Calculated properties

Ba₂Pt₄Ga₃Sb (C222), Zn_{Pt} center (site 1 of 3), 1 in 12 | r²SCAN | N(E) within ~0.4 eV of E_F: 0.389 states/eV per atom